AlN, platinum dopant on an aluminum site (Pt_{Al}), net magnetization 2 μB (q = +1), 3 μB (q = 0) / HISS + one-dimensional multiphonon theory with HSE06 coupling (remark: from an extrapolated curve; depends on where the coupling is taken; such values missed their lab check badly, and real capture can be far faster) / σp(T = 300 K) for direct multiphonon capture of a hole at a defect of charge 0 6.7e-18 cm²
α-quartz GeO₂, hafnium–vacancy complex (Hf_{Ge}–V_{O}), charge +1, spin 1/2, about C1 symmetry, nucleus: O with 2 Ge at 1.74 to 1.75 Å, 3.36 Å from the atom with the most spin / DD-PBE0 on HSE06 geometries (remark: this charge is never the stable one) / isotropic hyperfine interaction with the oxygen-17 nucleus -6.42 MHz / axial component of the ¹⁷O hyperfine tensor, (A∥ − A_iso)/2 -0.80 MHz / CQ(¹⁷O) -7.52 MHz / net unpaired spin inside the atomic Voronoi polyhedron 0.012 electrons
B-Nb₂O₅, interstitial nitrogen atom (Nᵢ) / r2SCAN (remark: the guest may have taken a host atom's site; this charge state isn't settled) / Bader charge of the N atom in charge state +5 0.94 e
SiCl₂* ⟶ SiCl* + Cl* on a 4.4 nm⁻² Cl-precovered, Si-terminated Mo₃Si(110) surface, cell cross-section 1.35 nm^2 / RPBE//rev-vdW-DF2 / Ea from the adsorbed reactant 0.57 eV / reverse activation barrier from the separately adsorbed products 0.64 eV / ΔΔE_TS (covered − clean, each vs. gas phase) 0.29 eV
Al6Re (Cmcm), interstitial N next to a vacancy of Al, vacancy on the 8f Al site, in a hole beside the vacant site / LAK + defect scattering theory (remark: not checked against measurements; only the initial slope, as a whole at.% may add far less; only metastable, as the same atoms are lower as a pair) / direction-averaged residual resistivity per atomic percent in the dilute limit 92.3 μΩ cm per at.%
amorphous In-Ga-Zn-O (In:Ga:Zn = 4:1:1), In atom (bonded to 6 O at 2.07 to 2.61 Å), pristine, quenched model 5 / LAK on r²SCAN geometries (remark: such values missed their lab check, which had only other elements; a learned potential made the glass) / ¹¹⁵In quadrupole coupling C_Q (eQV_zz/h) -209 MHz
4H-SiC (P6₃mc, #186), silicon–titanium complex (Si_{C}–Ti_{Si}), 4H polytype, charge +3, spin 1/2, on the quasi-cubic site of C and the quasi-cubic site of Si, about Cs symmetry, nucleus: Si with 3 C at 1.78 to 1.88 Å and 1 Ti at 2.25 Å, 2.25 Å from the atom with the most spin / DD-PBE0 on HSE06 geometries (remark: the ground state is unsure) / net unpaired spin inside the atomic Voronoi polyhedron -0.015 electrons
HfC (Fm-3m), dissolved Pd, rich limits set by the pure elements or spontaneous vacancies, ignoring other compounds / RPBE on r²SCAN geometries (remark: not checked against measurements) / Q_int (equilibrium, Hf-rich, from the most stable site) 6.04 eV / Q_int (equilibrium, C-rich, from the most stable site) 5.48 eV
GaN, cadmium–sulfur complex (Cd_{Ga}–S_{N}), charge +1, spin 1/2, about C1 symmetry, nucleus: Ga with 4 N at 1.93 to 1.95 Å, 1.95 Å from the atom with the most spin, the lower in isotropic coupling's size of 2 such / HSE06 (remark: the isotropic part lacks core polarization) / smallest-magnitude principal value of the ⁶⁹Ga hyperfine tensor -78.6 MHz / intermediate-magnitude principal value of the ⁶⁹Ga hyperfine tensor -82.9 MHz / gallium-69 hyperfine parameter along the principal axis of strongest coupling -85.3 MHz
amorphous Zr₂Al₂O₇ network, one Ar atom, at one cell's bottleneck, in a ring of 4 Al, 1 Zr and 5 O atoms, centred 1.76 Å from the nearest atom of the undisturbed glass, closest contact Ar to O 2.34 Å, at the transition state / r²SCAN+rVV10 (remark: a learned potential made the glass; bonds of the glass change; a lower path may be missing) / rigid-host harmonic ω_max of the guest 400 cm^-1 / guest harm. vib. freq. (2nd highest, glass fixed) 270 cm^-1
RuAl(110) with 4.0 F per nm² on the terrace, etch step *RuF3 + *F → RuF4(g) (the Ru is an adatom, and takes F from the terrace), 1.00 nm^2 surface supercell / transition-state theory on r²SCAN+rVV10 (remark: not checked against measurements; r2SCAN+rVV10's magnetism here may be an artefact; the products lie above the transition state) / log10 of the rate coefficient for barrier crossing in s⁻¹ at 25 °C -5.9 / log10 of the rate coefficient for barrier crossing in s⁻¹ at 250 °C 2.1 / log10 of the rate coefficient for barrier crossing in s⁻¹ at 600 °C 6.3
first intermediate in the aqueous cleavage of the B-O bond of B(OH)F-OSi(OH)3 (a cluster model of borosilicate glass) by HF with HCl, 3 further explicit waters, etchant at 1 mol/L, its parts already together, associative path; at this point: adduct / B3LYP-D4/C-PCM / B(central)–O(leaving) bond length 1.438 Å